Formula, Symmetry, System, Method, Remark, Result
elementary step WO(CH3)F3* + * → WOF3* + CH3* on W(110), -, -, rev-vdW-DF2, this method missed its lab check, forward activation barrier from the adsorbed reactant 0.55 eV
gaseous RhCp(C4H6), -, name: (butadiene)(cyclopentadienyl)rhodium, ωB97M-V//ωB97X-D3(BJ), the ion is at best metastable, carbon 2p content of the orbital containing the added electron in the relaxed negative ion 49 %; rhodium 4d content of the orbital containing the added electron in the relaxed negative ion 47 %; r.m.s. radius of the attached electron's orbital in the geometry-optimised anion 2.2 angstrom
SiH4 on the bare p(2×2)-reconstructed Si(100) surface with buckled dimers, -, "coverage 0.85 per nm², intact", HSE06-D3//r2SCAN+rVV10, "the same calculation in r2SCAN+rVV10 missed its lab check; at best metastable, as a reacted form is lower in r2SCAN+rVV10", "electronic adsorption energy ΔE_ads, exothermic negative -0.56 eV"
"Ru(0001), with a quarter layer of O in hcp hollows (2×2)", -, "C atom (bonded to 3 H and C) of intact adsorbed RuCpEt(CO)2, coverage 0.99 per nm²", RPBE ΔSCF on r2SCAN+rVV10 geometries, "its lab check passed, but had no case like this; at best metastable, as a reacted form is lower; the hole is probably overscreened in this small cell", C 1s XPS peak position on a Fermi-referenced binding-energy scale calibrated with one measured line 284.70 eV
gas-phase reaction Sn(tBu)4 → SnH(tBu)3 + Me2C=CH2, -, -, r2SCAN-D4//PBE0-D3(BJ), not checked against measurements, "molar enthalpy of reaction, Δ_rH_m, at 298 K 71.5 kJ mol⁻¹"
hydroxylated α-quartz SiO2(0001) (9.7 geminal silanols/nm²), -, "etch step (*O)2SiF2 + H2(g) → (*O)SiHF2 + *OH (H2 breaking the Si-O back bond), 1.44 nm² cell", HSE06-D3(BJ)//r2SCAN+rVV10 with a CCSD(T) cluster correction, not checked against measurements, energy of adsorption before reaction (negative = favourable) -0.09 eV; reaction energy from separated reactants to product 1.11 eV
a-In–Ga–Zn–O with cation ratio In:Ga:Zn = 2:1:1, -, "In atom (with a share of the trapped electrons; neighbours O at 2.07, 2.16 and 2.28 Å; nearest metal In at 3.08 Å; 2.8 Å from the defect) at an O vacancy holding one H (charge -1; as H on metal; the missing O was bonded to 3 In and 1 Zn; nearest metals Zn at 1.8 Å, In at 2.2 Å, In at 2.7 Å, In at 2.8 Å and In at 3.4 Å)", r2SCAN ΔSCF, "not checked against measurements; a learned potential made the glass; it may ionize in a larger cell; metals trap two of the electrons, and in HSE06 such forms are almost never as stable as charge +1; without the cell's charged background, about 0.2 eV higher per unit of positive charge", ΔEB(In 3d) with respect to the pristine-film In average -0.60 eV
RhCl3 adsorbed on Si-terminated MnP-type RhSi(011) (axes b < a < c) precovered with 3.8 N(CH3)2 per nm², -, 1.58 nm² cell, RPBE//rev-vdW-DF2, "the same calculation in rev-vdW-DF2 missed its lab check on clean surfaces; the layer rearranges into a higher form than its reference, and a lower one may exist; an adsorbed state may be short-lived; it may split as it lands", adsorbate binding energy (negative = attractive) -2.33 eV; ΔE_ads relative to the clean surface (positive = weaker adsorption) 1.05 eV
gaseous RhBr3, -, name: rhodium tribromide, ωB97X-D3(BJ), a ground state's spin is unsure, "harmonic frequency ω_1 (of 6 modes, lowest first) 68 cm^-1; harmonic frequency ω_2 (of 6 modes, lowest first) 68 cm^-1; harmonic frequency ω_3 (of 6 modes, lowest first) 79 cm^-1; harmonic frequency ω_4 (of 6 modes, lowest first) 298 cm^-1; harmonic frequency ω_5 (of 6 modes, lowest first) 325 cm^-1; harmonic frequency ω_6 (of 6 modes, lowest first) 325 cm^-1"
single Ga interstitial in a-C:H with 36% H content, -, Fermi level at mid-gap, HSE06 on r2SCAN geometries, not checked against measurements; the glass is a bond-switching model; no lower charge was tried; charge or spin leaves the guest in some cells, stable charge state q 0.00 e
clean TiN(100) surface, -, "reaction [C5H7O2]* + WCl5 → Cl* + [C5H7O2]WCl4* at a full inhibitor layer of acetylacetone (enol) (bound by Hacac → C5H7O2* + ½ H2; 3.4 per nm²), 1.78 nm² cell, gas at 10 Pa", transition-state theory on rev-vdW-DF2//r2SCAN+rVV10, "not checked against measurements; each molecule is taken to wait as the bound ion; other bonds change too; the adsorbed precursor is ionized, so this holds only at about one per cell; the product can fall back, so it assumes a further step that takes 1 s; with estimated vibrations", "log10(net TOF / s⁻¹) at 250 °C, without competing reactions -11.8; log10(net TOF / s⁻¹) at 400 °C, without competing reactions -9.7; log10(net TOF / s⁻¹) at 550 °C, without competing reactions -9.6"
an extra Li atom in amorphous Zr2Al2O7, -, "charge +1, mean over cells", DD-PBE0 on r2SCAN geometries, not checked against measurements; a learned potential made the glass, "effective migration barrier over 10 Å, measured from the lowest site 2.08 eV"
solid C6H18SSi2 (SMILES C[Si](C)(C)S[Si](C)(C)C), -, "molecular crystal, space group C2/c, 2 formula units per primitive cell", r2SCAN-D4//rev-vdW-DF2, the same calculation in rev-vdW-DF2 missed its lab check on differences between like compounds, "ΔE_sub (static, no vibrations) 68.2 kJ mol⁻¹; Δ_subH at 298 K 63.6 kJ mol⁻¹; D4 London dispersion contribution to the sublimation energy (no vibrations) 47.7 kJ mol⁻¹"
PtHg, P4/mmm, -, r2SCAN + Boltzmann transport with electron-phonon scattering, this method missed its lab check on Hall coefficients for a constant mean free path, "initial slope dρ_H/dB of the ordinary Hall resistivity for B ∥ a at 295 K (negative if electron-like) -0.713 ×10⁻¹⁰ m³/C; weak-field ordinary Hall constant at 295 K for a c-axis field (positive if hole-like) 0.646 ×10⁻¹⁰ m³/C; ordinary Hall effect (OHE) coefficient averaged over orientations at 295 K (weak field, negative for electrons) -0.260 ×10⁻¹⁰ m³/C; μ_Hall (295 K, e-ph scattering only, from direction-averaged quantities) 5.8 cm² V⁻¹ s⁻¹"
H dopant on the O sublattice at the (21-30)-plane 180° domain wall in wurtzite ZnO, -, "an IDB* with a kink every 2½ cells, whose step moves those kinks, charge +1, one defect per 89 Å² of wall", PBEsol on r2SCAN+rVV10 geometries, "not checked against measurements; uncorrected for its images' field, which can attract the wall", "binding energy between defect and domain wall, Eb > 0 for attraction 0.241 eV; energy difference between the two domains (absolute value) 0.002 eV"
amorphous In-Ga oxide (In:Ga = 1:2), -, "Ga atom (bonded to 5 O; 3.64 Å from the defect) at an O vacancy holding one H (charge -1; as H on metal; the missing O was bonded to 1 In and 3 Ga; nearest metals In at 2.0 Å, Ga at 2.1 Å, Ga at 2.2 Å, Ga at 2.4 Å and Ga at 3.2 Å)", HSE06 on r2SCAN geometries, "such values missed their lab check; a learned potential made the glass; metals trap two of the electrons, and in HSE06 such forms are almost never as stable as charge +1", nuclear quadrupole coupling constant C_Q of ⁷¹Ga -18.9 MHz